Simulation summary

According to WC, a sheet of Nb3SnSe5S3 has a vacuum work function of 5.23 eV.

At the LDA level, the Ti2NbN3(001) surface [I4/mmm, #139] (film thickness 19.2 Å) shows a vacuum work function of 3.59 eV.

According to WC, the MoSi2-type Zr2Pd(100) surface (film thickness 8.3 Å) has a vacuum work function of 3.66 eV.

At the AM05 level, the CaAu2Cd(110) surface [Fm-3m, #225] (film thickness 9.7 Å) shows a vacuum work function of 3.02 eV.